Compound  Space group  Functional  Polycrystalline transverse sound velocity [km s⁻¹]  θ_D from the mean sound velocity [K]
MgCd3Te3Se  Pm  DFT-PBEsol  1.573  165.4
Ba4PdPt3Te4  C2  DFT-r2SCAN  1.739  188.2